Computed values

## amorphous InGaZnO4 cooled from the melt at 3 K/ps, 14 O atoms (those within 4 Å of the defect) at an O vacancy (charge +2; the missing O was bonded to 1 In, 1 Ga and 1 Zn; nearest metals Zn at 2.3 Å, Zn at 2.8 Å, Ga at 3.0 Å, Ga at 3.0 Å and In at 3.2 Å)
DFT (r2SCAN) results
remark: not checked against measurements; a learned potential made the glass; without the cell's charged background, about 0.2 eV higher per unit of positive charge
mean O 1s binding energy shift in the initial-state approximation, relative to the same atoms without the defect: 0.08 eV

## amorphous In-Zn mixed oxide with a molar In-to-Zn ratio of 2:1, 14 O atoms (those within 4 Å of the defect) at an O vacancy holding one H (charge +1; as H on metal; the missing O was bonded to 3 In; nearest metals In at 2.0 Å, In at 2.1 Å, In at 2.8 Å, In at 3.3 Å and In at 3.7 Å)
DFT (r2SCAN) results
remark: not checked against measurements; a learned potential made the glass; without the cell's charged background, about 0.2 eV higher per unit of positive charge
mean O 1s binding energy shift in the initial-state approximation, relative to the same atoms without the defect: 0.09 eV

## a-InGaZnO (In:Ga:Zn = 1:3:2), 11 O atoms (those within 4 Å of the defect) at an O vacancy (charge +2; the missing O was bonded to 2 In and 2 Zn; nearest metals In at 2.0 Å, In at 2.2 Å, Zn at 2.7 Å, Zn at 3.2 Å and Zn at 3.7 Å)
DFT (r2SCAN) results
remark: not checked against measurements; a learned potential made the glass; without the cell's charged background, about 0.2 eV higher per unit of positive charge
mean O 1s binding energy shift in the initial-state approximation, relative to the same atoms without the defect: 0.08 eV

## amorphous In-Ga-Zn oxide (In:Ga:Zn = 3:1:1), 13 O atoms (those within 4 Å of the defect) at an O vacancy (charge 0; the missing O was bonded to 2 In and 2 Zn; nearest metals In at 1.8 Å, Zn at 2.0 Å, Zn at 2.1 Å, In at 2.4 Å and Zn at 3.2 Å)
DFT (r2SCAN) results
remark: not checked against measurements; a learned potential made the glass
mean O 1s binding energy shift in the initial-state approximation, relative to the same atoms without the defect: 0.03 eV

## amorphous In-Ga-Zn oxide (In:Ga:Zn = 4:1:1), 10 O atoms (those within 4 Å of the defect) at an O vacancy holding one H (charge +1; as H on metal; the missing O was bonded to 3 In and 1 Ga; nearest metals In at 2.1 Å, Ga at 2.2 Å, In at 2.3 Å, In at 2.7 Å and Zn at 3.0 Å)
DFT (r2SCAN) results
remark: not checked against measurements; a learned potential made the glass; without the cell's charged background, about 0.2 eV higher per unit of positive charge
mean O 1s binding energy shift in the initial-state approximation, relative to the same atoms without the defect: 0.21 eV

## a-InGaZnO (In:Ga:Zn = 2:1:2), 17 non-hydroxyl O atoms (those within 4 Å of the defect) at an O vacancy holding two H (charge +2; as one H on metal and a hydroxyl; the missing O was bonded to 2 In, 1 Ga and 1 Zn; nearest metals Zn at 1.9 Å, In at 2.2 Å, Ga at 2.4 Å, In at 2.6 Å and Zn at 3.2 Å)
DFT (r2SCAN) results
remark: not checked against measurements; a learned potential made the glass; without the cell's charged background, about 0.2 eV higher per unit of positive charge
mean O 1s binding energy shift in the initial-state approximation, relative to the same atoms without the defect: 0.16 eV

## a-InGaZnO (In:Ga:Zn = 2:3:1), 19 O atoms (those within 4 Å of the defect) at an O vacancy holding one H (charge -1; as H on metal; the missing O was bonded to 1 In, 2 Ga and 1 Zn; nearest metals Zn at 1.5 Å, Ga at 1.8 Å, Ga at 2.1 Å, Zn at 2.6 Å and In at 3.6 Å)
DFT (r2SCAN) results
remark: not checked against measurements; a learned potential made the glass; metals trap two of the electrons, and in HSE06 such forms are almost never as stable as charge +1; without the cell's charged background, about 0.2 eV higher per unit of positive charge
mean O 1s binding energy shift in the initial-state approximation, relative to the same atoms without the defect: -0.07 eV

## amorphous In-Zn oxide (In:Zn = 5:1), 10 non-hydroxyl O atoms (those within 4 Å of the defect) at interstitial H (charge +1; as a hydroxyl; nearest metals In at 2.4 Å, In at 2.5 Å, In at 2.6 Å, In at 2.8 Å and In at 3.3 Å)
DFT (r2SCAN) results
remark: not checked against measurements; a learned potential made the glass; without the cell's charged background, about 0.2 eV higher per unit of positive charge
mean O 1s binding energy shift in the initial-state approximation, relative to the same atoms without the defect: 0.07 eV

## a-InGaZnO (In:Ga:Zn = 2:1:1), 12 O atoms (those within 4 Å of the defect) at interstitial H (charge -1; as H on metal; nearest metals Ga at 1.5 Å, In at 2.3 Å, In at 2.9 Å, In at 3.1 Å and In at 3.3 Å)
DFT (r2SCAN) results
remark: not checked against measurements; a learned potential made the glass; usually not the lowest form at this charge; includes a lasting rearrangement of the glass; without the cell's charged background, about 0.2 eV higher per unit of positive charge
mean O 1s binding energy shift in the initial-state approximation, relative to the same atoms without the defect: 0.16 eV

## a-InGaZnO (In:Ga:Zn = 3:1:2), 96 O atoms, quenched, defect-free, sample ID 6
DFT (r2SCAN) results
remark: not checked against measurements; a learned potential made the glass
O 1s XPS binding energy shift from the all-O average (initial-state approximation, mean of the 15 sites bonded to 3 In and 1 Zn): -0.04 eV
initial-state O 1s core-electron binding energy (CEBE) relative to the mean of all O atoms, averaged across the 6 with bonds to 4 In: -0.04 eV
O 1s XPS binding energy shift from the all-O average (initial-state approximation, mean of the 3 sites bonded to 1 In and 2 Ga): 0.20 eV
mean initial-state O 1s BE shift from the all-site mean for the 7 sites with 1 In, 1 Ga and 1 Zn nearest neighbours: 0.03 eV
mean initial-state O 1s BE shift from the all-site mean for the 10 sites with 1 In, 1 Ga and 2 Zn nearest neighbours: 0.33 eV
O 1s XPS binding energy shift from the all-O average (initial-state approximation, mean of the 4 sites bonded to 1 In and 3 Zn): -0.31 eV

## amorphous SiO2 on β-Ga2O3(-201), model's 20 O atoms bonded to four Ga in the β-Ga2O3 in a stack
PBEsol on HSE06 geometries results
remark: atoms' shifts narrowly missed their lab check; one small model of the interface
mean initial-state O 1s binding-energy shift (relative to the mean line inside the β-Ga2O3): 0.25 eV
lowest initial-state O 1s binding-energy shift (relative to the mean line inside the β-Ga2O3): -0.32 eV
highest initial-state O 1s binding-energy shift (relative to the mean line inside the β-Ga2O3): 0.69 eV

## a-InGaZnO (In:Ga:Zn = 4:2:3), 11 O atoms (those within 4 Å of the defect) at interstitial H (charge -1; as H on metal; nearest metals In at 1.7 Å, In at 2.4 Å, In at 3.1 Å, Zn at 3.3 Å and Zn at 3.6 Å)
DFT (r2SCAN) results
remark: not checked against measurements; a learned potential made the glass; usually not the lowest form at this charge; without the cell's charged background, about 0.2 eV higher per unit of positive charge
mean O 1s binding energy shift in the initial-state approximation, relative to the same atoms without the defect: -0.17 eV